Simulation summary

bcc Nb(110)/orthorhombic P(010) interface
functional: r2SCAN+rVV10
remark: this method failed a lab check: work of separation
work of separation: 2.97 J/m²

chalcopyrite ZnSnSb$_2$(100)/cubic MgSe(100) junction
functional: r2SCAN+rVV10 with HSE06 band edges
valence offset (film less substrate): 0.95 eV
conduction offset (film less substrate): -1.22 eV

P42/mnm SnO2(101) on C2/m Ga2O3(100)
functional: r2SCAN+rVV10 with HSE06 band edges
valence offset (film less substrate): 0.22 eV
conduction offset (film less substrate): -1.09 eV

BeW–amorphous ZrO$_2$ interface
functional: r²SCAN
remark: a learned potential made the glass; this method failed a lab check: effective work function on HfO₂
effective work function: 3.911 eV